Calculated properties

At the ωB97M-V/SMD//B3LYP-D4 level, aqueous Ge–O cleavage of GeH3-OH by the HF/H3O⁺ pair (3 further explicit waters, etchant at 1 mol/L, its parts already together, associative path) (remark: this method missed its lab check; the change with temperature is unreliable) shows an overall free-energy barrier ΔG‡ (80 °C, largest climb from the reactants or any earlier minimum) of 18.8 kJ mol⁻¹ and a log10 of the reaction rate per bond in 1/s from the Eyring equation at 80 °C with the preassociated etchant complex at 1 M of 10.1.
At the ωB97M-V/SMD//B3LYP-D4 level, aqueous In-As scission with OH⁻ as the etching species (In(OH)2(H2O)-AsH2 cluster for InAs) (4 further explicit waters, etchant at 1 mol/L, hydrolysis) (remark: this method missed its lab check; the change with temperature is unreliable; the metal has fewer neighbors than in many solids, so may react far more easily than its film; the metal may hold too few waters; ωB97M-V's barriers on metals are below measured ones) shows an overall free-energy barrier ΔG‡ (80 °C, largest climb from the reactants or any earlier minimum) of 109.8 kJ mol⁻¹ and a common logarithm of the transition-state theory (TST) rate per bond per second in 1 molar etchant at 80 °C of -3.4.
According to ωB97M-V/SMD//B3LYP-D4, the rupture of the Si–N linkage of Si(NH2)F2-NHSiH3, a molecular model of silicon nitride, by HF together with HCl in aqueous medium (3 further explicit waters, etchant at 1 mol/L, its parts already together, associative path) (remark: this method missed its lab check; the change with temperature is unreliable; probably overstates the barrier, as another protonated group would leave first; ωB97M-V's Si-N barriers are far below those from measured etch rates) has an overall free-energy barrier ΔG‡ (80 °C, largest climb from the reactants or any earlier minimum) of 61.0 kJ mol⁻¹ and a log10 of the reaction rate per bond in 1/s from the Eyring equation at 80 °C with the preassociated etchant complex at 1 M of 3.8.
According to ωB97M-V/SMD//B3LYP-D4, the aqueous cleavage of the Ge-Ge bond of GeH3-GeH3 (a cluster model of germanium) by water (helped by H3PO4) (3 further explicit waters, etchant at 1 mol/L, direct path with no adduct) (remark: this method missed its lab check; the change with temperature is unreliable; ωB97M-V's barriers for Ge and SiGe are far above those from measured etch rates) has an overall free-energy barrier ΔG‡ (80 °C, largest climb from the reactants or any earlier minimum) of 187.0 kJ mol⁻¹, a common logarithm of the transition-state theory (TST) rate per bond per second in 1 molar etchant at 80 °C of -14.8, an overall free-energy barrier ΔG‡ (160 °C, largest climb from the reactants or any earlier minimum) of 201.6 kJ mol⁻¹ and a common logarithm of the transition-state theory (TST) rate per bond per second in 1 molar etchant at 160 °C of -11.4.
According to ωB97M-V/SMD//B3LYP-D4, Si–Si oxidation by HO2⁻(aq) in silicon modeled as the Si(OH)3-SiH(SiH3)2 cluster (3 further explicit waters, etchant at 1 mol/L, multistep oxidation) (remark: this method missed its lab check; the change with temperature is unreliable) has an overall free-energy barrier ΔG‡ (80 °C, largest climb from the reactants or any earlier minimum) of 36.6 kJ mol⁻¹ and a common logarithm of the transition-state theory (TST) rate per bond per second in 1 molar etchant at 80 °C of 7.5.
According to ωB97M-V/SMD//B3LYP-D4, the H3PO4-aided attack of water that breaks the Ge–Ge bond of the Ge cluster model GeH(GeH3)2-GeH3 in the aqueous phase (3 further explicit waters, etchant at 1 mol/L, direct path with no adduct) (remark: this method missed its lab check; the change with temperature is unreliable; rough, as its top isn't a saddle; ωB97M-V's barriers for Ge and SiGe are far above those from measured etch rates) has an overall free-energy barrier ΔG‡ (80 °C, largest climb from the reactants or any earlier minimum) of 191.2 kJ mol⁻¹, a common logarithm of the transition-state theory (TST) rate per bond per second in 1 molar etchant at 80 °C of -15.4, an overall free-energy barrier ΔG‡ (160 °C, largest climb from the reactants or any earlier minimum) of 205.6 kJ mol⁻¹ and a common logarithm of the transition-state theory (TST) rate per bond per second in 1 molar etchant at 160 °C of -11.8.
According to ωB97M-V/SMD//B3LYP-D4, Si-Si bond cleavage in Si(SiH3)F2-SiH3 (a cluster model of silicon) by HF2⁻ in aqueous solution (4 further explicit waters, etchant at 1 mol/L, associative path) (remark: this method missed its lab check; the change with temperature is unreliable) has an overall free-energy barrier ΔG‡ (80 °C, largest climb from the reactants or any earlier minimum) of 59.8 kJ mol⁻¹ and a common logarithm of the transition-state theory (TST) rate per bond per second in 1 molar etchant at 80 °C of 4.0.
At the ωB97M-V/SMD//B3LYP-D4 level, the aqueous cleavage of the Si-N bond of Si(NH2)3-NH2 (a cluster model of silicon nitride) by acid hydrolysis with H3O⁺ (4 further explicit waters, etchant at 1 mol/L, associative path) (remark: this method missed its lab check; the change with temperature is unreliable; ωB97M-V's Si-N barriers are far below those from measured etch rates) shows an overall free-energy barrier ΔG‡ (80 °C, largest climb from the reactants or any earlier minimum) of 36.1 kJ mol⁻¹, a common logarithm of the transition-state theory (TST) rate per bond per second in 1 molar etchant at 80 °C of 7.5, an overall free-energy barrier ΔG‡ (160 °C, largest climb from the reactants or any earlier minimum) of 33.9 kJ mol⁻¹ and a common logarithm of the transition-state theory (TST) rate per bond per second in 1 molar etchant at 160 °C of 8.9.